First-principles data

| formula | space group | case | theory | remark | result |
|---|---|---|---|---|---|
| WTiO4 | I-4m2 | +1% biaxial strain in the (001) plane | SCAN | - | average DOS within approximately ±0.2 eV of the Fermi level 0.356 states/eV per atom |
| CsCl-type ThAs | - | - | r2SCAN | - | average DOS within approximately ±0.2 eV of the Fermi level 0.785 states/eV per atom; Fermi velocity averaged over the Fermi surface 4.806 10⁵ m/s |
| YAg3B | Pm-3m, cubic | lattice fixed to that of YRh3B | LDA | - | average DOS within approximately ±0.2 eV of the Fermi level 0.377 states/eV per atom |
| PtPdNi2Si4 | Pm, monoclinic | uniaxial strain ∥ [010]: +1.5%, transverse dimensions constant | PBE | - | average DOS within approximately ±0.2 eV of the Fermi level 0.273 states/eV per atom; energy relative to the unstrained structure 1.999 meV/atom; σ (uniaxial, tension positive) 3.077 GPa |
| CuScO2 | P4/mmm, tetragonal | - | LAK | - | average DOS within approximately ±0.2 eV of the Fermi level 0.302 states/eV per atom; Fermi velocity averaged over the Fermi surface 5.092 10⁵ m/s |
| hcp Ge | P6_3/mmc, hexagonal | - | LDA | - | average DOS within approximately ±0.2 eV of the Fermi level 0.419 states/eV per atom |
| ZrHfN2 | P-6m2, hexagonal | lattice fixed to that of ZrTiN2 | PBE+SOC | - | average DOS within approximately ±0.2 eV of the Fermi level 0.231 states/eV per atom |
| osbornite (TiN) | - | (110) biaxial strain, ε = +3% | r2SCAN | - | average DOS within approximately ±0.2 eV of the Fermi level 0.435 states/eV per atom; Fermi velocity averaged over the Fermi surface 6.846 10⁵ m/s; energy relative to the unstrained structure 30.29 meV/atom; mean in-plane stress (negative in compression) 16.48 GPa |
| LiCo2GaO4 | C2/m, monoclinic | (001) biaxial strain, ε = +2% | WC | doubtful | average DOS within approximately ±0.2 eV of the Fermi level 0.073 states/eV per atom |
| Ti2CN | R-3m, rhombohedral | - | PBEsol | - | average DOS within approximately ±0.2 eV of the Fermi level 0.335 states/eV per atom; Fermi velocity averaged over the Fermi surface 5.959 10⁵ m/s |
| FeNiP2Br2 | Pm, monoclinic | pressurized to 3 GPa | vdW-DF-C09 | - | average DOS within approximately ±0.2 eV of the Fermi level 0.523 states/eV per atom |
| Nb2HfN3 | Immm, orthorhombic | pressurized to 3 GPa | PW91 | - | average DOS within approximately ±0.2 eV of the Fermi level 0.317 states/eV per atom |